Relaxed structures from a DFT study of an adatom of K on free-standing monolayer 1T-HfSe2

They can include metastable forms and reference structures, such as a clean host or a free molecule. Learned potentials proposed many of the starting structures, and made any amorphous part.

A slab (Hf64KSe128, net moment 1 μB), relaxed in r2SCAN+rVV10:
193
Lattice="30.0381 0 0 -15.019 26.0137 0 0 0 19" pbc="T T F"
Se 1.892 1.092 6.776
Se 5.643 1.089 6.803
Se 9.394 1.086 6.822
Se 13.143 1.085 6.833
Se 16.891 1.086 6.827
Se 20.639 1.087 6.809
Se 24.39 1.09 6.777
Se 28.158 1.083 6.767
Se 0.014 4.344 6.777
Se 3.776 4.348 6.791
Se 7.519 4.341 6.818
Se 11.267 4.338 6.829
Se 15.016 4.338 6.831
Se 18.764 4.339 6.818
Se 22.504 4.347 6.792
Se 26.269 4.343 6.771
Se -1.878 7.592 6.794
Se 1.887 7.595 6.803
Se 5.641 7.593 6.818
Se 9.391 7.59 6.83
Se 13.142 7.588 6.833
Se 16.891 7.589 6.829
Se 20.641 7.59 6.813
Se 24.396 7.592 6.8
Se -3.757 10.844 6.806
Se 0.003 10.845 6.81
Se 3.76 10.844 6.822
Se 7.513 10.841 6.829
Se 11.265 10.839 6.833
Se 15.017 10.838 6.83
Se 18.768 10.839 6.823
Se 22.524 10.841 6.811
Se -5.633 14.092 6.815
Se -1.876 14.095 6.822
Se 1.88 14.093 6.829
Se 5.634 14.091 6.833
Se 9.387 14.087 6.831
Se 13.14 14.085 6.83
Se 16.893 14.086 6.823
Se 20.647 14.088 6.817
Se -7.509 17.341 6.815
Se -3.752 17.344 6.824
Se 0.002 17.344 6.832
Se 3.755 17.342 6.832
Se 7.508 17.337 6.827
Se 11.262 17.332 6.817
Se 15.016 17.332 6.813
Se 18.771 17.336 6.808
Se -9.384 20.59 6.806
Se -5.628 20.594 6.822
Se -1.875 20.595 6.832
Se 1.876 20.594 6.833
Se 5.628 20.59 6.823
Se 9.383 20.582 6.808
Se 13.139 20.568 6.791
Se 16.896 20.583 6.799
Se -11.26 23.844 6.794
Se -7.503 23.846 6.81
Se -3.751 23.847 6.829
Se -0.001 23.846 6.832
Se 3.749 23.845 6.823
Se 7.503 23.843 6.801
Se 11.261 23.83 6.777
Se 15.018 23.83 6.77
Hf -1.878 3.279 8.282
Hf 1.917 3.275 8.321
Hf 24.365 3.275 8.319
Hf -3.763 6.52 8.345
Hf 0.007 6.522 8.345
Hf -13.131 22.747 8.343
Hf 13.142 22.714 8.318
Hf -14.997 26 8.28
Hf -11.246 26.011 8.345
Hf 11.241 26 8.285
Hf 11.267 0 8.387
Hf 15.016 0 8.39
Hf 18.764 -0.002 8.377
Hf 22.509 -0.002 8.351
Hf 5.652 3.254 8.367
Hf 9.394 3.253 8.383
Hf 13.142 3.253 8.391
Hf 16.889 3.254 8.386
Hf 20.631 3.254 8.37
Hf 3.767 6.519 8.367
Hf 7.517 6.507 8.383
Hf 11.267 6.505 8.391
Hf 15.017 6.506 8.391
Hf 18.766 6.508 8.382
Hf 22.516 6.519 8.365
Hf -5.635 9.764 8.361
Hf -1.879 9.764 8.359
Hf 1.88 9.765 8.368
Hf 5.637 9.761 8.383
Hf 9.39 9.756 8.391
Hf 13.142 9.755 8.392
Hf 16.894 9.756 8.389
Hf 20.646 9.761 8.373
Hf -7.511 13.009 8.371
Hf -3.756 13.011 8.372
Hf 0 13.011 8.379
Hf 3.756 13.009 8.387
Hf 7.51 13.006 8.391
Hf 11.265 13.004 8.391
Hf 15.019 13.004 8.389
Hf 18.773 13.006 8.38
Hf 13.142 16.25 8.382
Hf -9.386 16.256 8.371
Hf -5.633 16.258 8.376
Hf -1.878 16.26 8.385
Hf 1.877 16.259 8.39
Hf 5.631 16.256 8.39
Hf 9.386 16.251 8.386
Hf 16.898 16.251 8.376
Hf -11.258 19.503 8.36
Hf -7.506 19.507 8.371
Hf -3.754 19.509 8.385
Hf -0.002 19.509 8.391
Hf 3.751 19.508 8.389
Hf 7.503 19.503 8.376
Hf 11.257 19.491 8.368
Hf 15.027 19.49 8.363
Hf 9.376 22.747 8.35
Hf -9.38 22.757 8.358
Hf -5.629 22.76 8.379
Hf -1.878 22.761 8.39
Hf 1.874 22.76 8.389
Hf 5.625 22.758 8.373
Hf -7.501 26.011 8.368
Se 0.005 2.171 9.873
Se 3.746 2.167 9.904
Se 7.505 2.164 9.934
Se 11.262 2.167 9.946
Se 15.02 2.168 9.949
Se 18.778 2.167 9.937
Se 22.538 2.171 9.91
Se 26.276 2.173 9.869
Se -1.878 5.403 9.889
Se 1.873 5.412 9.905
Se 5.628 5.417 9.928
Se 9.385 5.418 9.944
Se 13.141 5.42 9.949
Se 16.898 5.42 9.945
Se 20.656 5.419 9.928
Se 24.409 5.413 9.903
Se -3.754 8.664 9.918
Se -0.004 8.664 9.918
Se 3.75 8.669 9.934
Se 7.507 8.67 9.944
Se 15.02 8.672 9.949
Se 18.777 8.672 9.939
Se 22.533 8.671 9.926
Se -5.632 11.919 9.927
Se -1.88 11.917 9.929
Se 1.874 11.918 9.937
Se 5.63 11.921 9.946
Se 9.387 11.923 9.949
Se 13.143 11.924 9.949
Se 16.899 11.925 9.944
Se 20.654 11.923 9.935
Se -7.511 15.174 9.933
Se -3.758 15.171 9.937
Se -0.002 15.171 9.945
Se 3.754 15.173 9.949
Se 7.51 15.176 9.949
Se 11.266 15.176 9.945
Se 15.022 15.178 9.945
Se 18.775 15.177 9.935
Se -9.39 18.429 9.925
Se -5.637 18.425 9.937
Se -1.88 18.425 9.946
Se 1.878 18.427 9.949
Se 5.636 18.43 9.945
Se 9.389 18.431 9.937
Se 13.144 18.431 9.926
Se 16.898 18.431 9.926
Se -11.271 21.683 9.916
Se -7.517 21.679 9.928
Se -3.759 21.678 9.945
Se 0 21.678 9.949
Se 3.761 21.682 9.944
Se 7.518 21.684 9.927
Se 11.271 21.685 9.908
Se 15.015 21.684 9.902
Se -13.156 24.938 9.888
Se -9.396 24.93 9.917
Se -5.638 24.929 9.937
Se -1.879 24.93 9.949
Se 1.882 24.931 9.945
Se 5.641 24.934 9.928
Se 9.403 24.939 9.894
Se 13.144 24.922 9.869
Se 11.264 8.671 9.95
K 28.151 1.077 12.233
